Calculated properties

RPBE//rev-vdW-DF2 gives NiCl adsorbed on Al/Ni-terminated NiAl(110) precovered with 6.4 CH per nm² (0.94 nm² cell) (remark: the same calculation in rev-vdW-DF2 missed its lab check on clean surfaces; the surface itself rearranges; the layer rearranges into a lower form than its reference) a formation energy (against Ni(s), HCl(g) and H2(g)) of -0.24 eV and a change in adsorption energy from the clean surface (positive if weaker) of -0.02 eV.

RPBE//rev-vdW-DF2 gives CH2CHCH* ⟶ CHCHCH* + H* at the Si-terminated (011) facet of RhSi (MnP structure type, lattice constants b < a < c) (remark: not checked against measurements) a reaction energy (each species adsorbed separately) of 0.24 eV.

transition-state theory on r2SCAN+rVV10 gives the reaction N-H* + Ru(tmm)(CO)3 → N-Ru(CO)3(tmm·H)* (Ru(tmm)(CO)3 = tricarbonyl(trimethylenemethane)ruthenium) at a full inhibitor layer of 1,2,4-triazole (bound by triazole + NH2* → C2H2N3* + NH3; 3.4 per nm²), less one molecule per cell, on a-Si3N4 with 4.3 NH2/nm² and 4.3 NH/nm² (1.16 nm² cell, gas at 10 Pa) (remark: not checked against measurements; its edge-sharing tetrahedra may be unusually reactive; one patch of a glass that a learned potential made; the slab has a lower form; with estimated vibrations) a log10 of the prefactor of the reaction from the adsorbed state in s⁻¹ (250 °C) of 13.2 and a log10 of the rate constant of the reaction from the adsorbed state in s⁻¹ (250 °C) of -4.4.

optB88-vdW//rev-vdW-DF2 gives the elementary step CH3CHC(O)CHCHCHC* + * → CH2CHC(O)CHCHCHC* + H* on Rh(111) (remark: the same calculation in rev-vdW-DF2 missed its lab check) an activation barrier from the adsorbed reactant of 0.75 eV.

r2SCAN ΔSCF on r2SCAN+rVV10 geometries predicts that an F atom (bonded to Ti, and to Si of the surface; one of 2 alike) of intact adsorbed TiF4 on clean Si-Co-Si trilayer-terminated CoSi2(111) (coverage 0.91 per nm²) (remark: not checked against measurements) has a core-level F 1s binding-energy shift (relative to F bonded to Ti in gaseous TiF4, after adding the adsorbate-free surface's work function) of -1.93 eV, an initial-state part of the F 1s shift (relative to F bonded to Ti in gaseous TiF4, after adding the adsorbate-free surface's work function) of 0.86 eV and a final-state (screening) part of the F 1s shift (relative to F bonded to Ti in gaseous TiF4, after adding the adsorbate-free surface's work function) of -2.79 eV.

ωB97M-V//PBE0-D3(BJ) predicts that the gas-phase reaction CoCp2 + HF → CoCpF + CpH (remark: not checked against measurements; unsure, as CCSD(T) disagrees; a ground state's spin is unsure; the products need a change of spin; the barrier from the reactants' complex may be much higher) has an activation enthalpy at 298 K (one step, from separated reactants) of 85.1 kJ/mol, a Gibbs energy of activation at 298 K and 1 bar (one step, from separated reactants) of 122 kJ/mol, a Gibbs energy of activation at 500 K and 1 bar (one step, from separated reactants) of 149 kJ/mol and a Gibbs energy of activation at 700 K and 1 bar (one step, from separated reactants) of 175 kJ/mol.

RPBE on rescaled rev-vdW-DF2 geometries gives Mo substituting for one Al atom at a depth of 5.3 Å in Al-terminated Al3Ta(110) (remark: the same calculation in rev-vdW-DF2 missed its lab check on pure metals) a substitution energy (Mo taken from solid Mo, Al returned to solid Al) of 1.50 eV.

r2SCAN on HSE06 geometries predicts that the point defect P_Si in tetragonal HfSiO4 (hafnium(IV) silicate) in I41/amd (charge -2, spin 1/2, about C1 symmetry, nucleus: P with 3 O at 1.66 to 1.80 Å and 1 Si at 2.44 Å, part of the defect and with the most spin) (remark: this charge is never the stable one) has a net spin on the atom (in its Voronoi cell) of 0.505 electrons.

r2SCAN+rVV10 gives SiMeCl3 adsorbed on hydroxylated monoclinic ZrO2(-111), with 4.5 bridging OH per nm² (coverage 0.75 per nm², intact) (remark: partly dissociated, with a bond stretched by over 18%; at best metastable, as a reacted form is lower in r2SCAN+rVV10; a bond of the surface opens) a shortest bond from adsorbate Cl to surface Zr of 2.61 Å, a shortest bond from adsorbate Si to surface O of 1.70 Å, a shortest hydrogen bond (O-H···Cl, from the surface's H to the acceptor) of 2.09 Å, a largest change in Si-Cl bond length on adsorption of 0.479 Å, a largest change in Si-C bond length on adsorption of 0.049 Å and a largest change in C-H bond length on adsorption of -0.005 Å.

r2SCAN+rVV10 predicts that a Pbcn TiO2 (100) slab model (α-PbO2 prototype, 4 cation layers, no substrate) (indexed on a 4.5 × 5.5 × 4.9 Å cell, bare) (remark: not checked against measurements) has a spacing between cation layers 1 and 2 (counted from the surface, mean of both faces) of 2.236 Å and a spacing between cation layers 2 and 3 (counted from the surface, mean of both faces) of 2.247 Å.

r²SCAN predicts that Ga-doped SiGe (F-43m, 3.7×10²⁰ cm⁻³, 1.56% of Ge sites substituted) (ordered alloy, periodic array of neutral dopants, at the undoped r2SCAN lattice, no spin-orbit coupling) (remark: not checked against measurements) has an energy of the conduction valley at L relative to the band edge (undoped host) of 0.421 eV and a change on doping in the energy of the conduction valley at L relative to the band edge of -0.001 eV.

CCSD(T)//ωB97X-D3(BJ) predicts that TiOI → TiO + I (gas phase) (remark: not checked against measurements; some of this molecule's thresholds have a large triples correction) has a bond dissociation energy at 0 K of 3.27 eV.

r2SCAN+rVV10 gives tetraisopropoxohafnium adsorbed on a-Ta2O5 (4.7 OH/nm²) (1.27 nm² cell) (remark: one patch of a glass that a learned potential made; the adsorbed molecule has a nearly broken bond; the slab has a lower form) a change in the cell's dipole moment on adsorption (positive if its positive end points outward) of 0.31 e Å, a zero-point correction to the adsorption energy of 0.18 eV and a harmonic entropy of adsorption (250 °C, 1 bar) of -329 J/(mol K).

r2SCAN with HSE06 band edges gives Er on Hf's site in monoclinic HfO2 in P21/c (in the growth that favours it most, with chemical potentials relative to the elements of -8.1 eV for Er and -9.21 eV for Hf) (remark: the guest's 4f shell is frozen; not checked against measurements) a formation energy with Fermi level at valence band top (charge +1) of 1.39 eV, a formation energy with Fermi level at valence band top (charge -1) of 2.64 eV and a formation energy with Fermi level in mid gap of -0.20 eV.

RPBE//rev-vdW-DF2 gives the elementary step AlHF* + * → AlH* + F* on W(110) an activation barrier from the adsorbed reactant of 1.38 eV.

rev-vdW-DF2 gives a layer of CH3C adsorbed on the silicon-terminated (210) face of TiSi (indexed with b < c < a) (0.97 nm² cell) (remark: not checked against measurements) a mean formation energy per adsorbate (1.0 per nm², against CH4(g) and H2(g)) of 1.65 eV, a mean formation energy per adsorbate (2.1 per nm², against CH4(g) and H2(g)) of 1.65 eV, a mean formation energy per adsorbate (3.1 per nm², against CH4(g) and H2(g)) of 1.65 eV, a mean formation energy per adsorbate (4.1 per nm², against CH4(g) and H2(g)) of 1.65 eV, a mean formation energy per adsorbate (5.1 per nm², against CH4(g) and H2(g)) of 1.79 eV and a mean formation energy per adsorbate (6.2 per nm², against CH4(g) and H2(g)) of 1.87 eV.

r²SCAN predicts that a Zn atom (bonded to 4 O; 3.76 Å from the defect) at an O vacancy holding two H (charge +2; as one H on metal and a hydroxyl; the missing O was bonded to 1 Ga and 3 Zn; nearest metals Zn at 1.8 Å, Zn at 1.9 Å, Zn at 2.7 Å, Ga at 3.1 Å and In at 3.4 Å) in amorphous InGaZnO4 (a-InGaZnO4) (remark: such values missed their lab check; a learned potential made the glass) has a quadrupole coupling C_Q of ⁶⁷Zn of 29.1 MHz and a field-gradient asymmetry η of 0.52.

HSE06 on r2SCAN+rVV10 geometries gives w-GaN:Gd with Gd at 16.7% of cation sites ((0001) film at +1% biaxial strain, one quasi-random Ga40Gd8N48 cell, uniform polarization reversal through the layered hexagonal structure) (remark: 4f levels left out) a calculated band gap (at the transition state) of 2.66 eV.

PBEsol ΔSCF on r2SCAN+rVV10 geometries predicts that a C atom (bonded to 3 H and Al; one of 2 alike) of intact adsorbed AlMe2(OiPr) on half-monolayer (2×1) phase of O in triply coordinated sites on Mo(110) (coverage 0.89 per nm²) (remark: not checked against measurements; at best metastable, as a reacted form is lower; the hole is probably overscreened in this small cell) has a core-level C 1s binding-energy shift (relative to C bonded to 3 H and Al in gaseous AlMe2(OiPr), after adding the adsorbate-free surface's work function) of -1.05 eV.

r2SCAN+rVV10 predicts that the etch step (*O)3SiF + H2S(g) → (*O)2SiF(SH) + *OH (H2S breaking the Si-O back bond) on low-cristobalite SiO2(101) carrying 4.9 single silanol (≡Si–OH) sites per nm² (1.63 nm² cell) has a zero-point correction to the activation barrier (from the adsorbed state) of -0.03 eV, a zero-point correction to the transition-state energy (relative to the separated reactants) of 0.03 eV, a zero-point correction to the adsorption energy before reaction of 0.06 eV and a zero-point correction to the reaction energy (from the separated reactants to the product) of 0.13 eV.

PBE0-D3(BJ)//ωB97X-D3(BJ) gives the gas-phase dissociative electron attachment e⁻ + SnCl2(NMe3) → SnCl2⁻ + NMe3 (remark: not checked against measurements) a thermochemical threshold energy at 0 K of -0.47 eV.

rev-vdW-DF2 gives Ru(10-11) with adsorbed N2 (remark: this method missed its lab check on binding energies) a harmonic free energy of adsorption at 10 Pa (200 °C) of 0.26 eV, a harmonic free energy of adsorption at 10 Pa (300 °C) of 0.50 eV and a harmonic free energy of adsorption at 10 Pa (400 °C) of 0.75 eV.

r²SCAN predicts that interstitially incorporated Al in amorphous WN (relaxed from the largest voids, mean over sites) (remark: a learned potential made the glass) has a Bader charge of Al (at rest) of 2.39 e, a Bader volume of Al (at rest) of 4.3 Å³, a magnetic moment of Al (at rest) of 0.0 μB and a distance from Al to its nearest atom (at rest) of 1.85 Å.

PBE0-D3(BJ) on r2SCAN+rVV10 geometries predicts that the reaction Al-O + H2 → Al-H + H-O of one molecule with one Al-O bond in non-crystalline Al2O3 (at one 1.78 Å bond picked as typical, with the attacked Al bonded to 5 O, and the leaving O to 3 Al at angles of 129° and 136° to the bond) (remark: a learned potential made the glass; the attacked bond doesn't fully break) has a calculated gap of the cell at Γ (in the product) of 6.34 eV.